{"formula": "layer of Ga19In17N36 5 nm thick containing strontium impurities", "xc": "drift-diffusion with HSE06 capture coefficients and radiative matrix elements, and fixed Auger coefficients", "IQE at J = 1000 A/cm² [%]": 25.8}
{"formula": "layer of Ga17In19N36 4 nm thick containing beryllium impurities", "xc": "drift-diffusion with HSE06 capture coefficients and radiative matrix elements, and fixed Auger coefficients", "IQE at J = 1000 A/cm² [%]": 0.973}
{"formula": "layer of Ga20In16N36 10 nm thick containing carbon impurities", "xc": "drift-diffusion with HSE06 capture coefficients and radiative matrix elements, and fixed Auger coefficients", "IQE at J = 1000 A/cm² [%]": 38.0}
{"formula": "layer of Ga23In13N36 6 nm thick containing barium impurities", "xc": "drift-diffusion with HSE06 capture coefficients and radiative matrix elements, and fixed Auger coefficients", "IQE at J = 1000 A/cm² [%]": 26.2}
{"formula": "layer of Ga24In12N36 6 nm thick containing barium impurities", "xc": "drift-diffusion with HSE06 capture coefficients and radiative matrix elements, and fixed Auger coefficients", "IQE at J = 1000 A/cm² [%]": 32.0}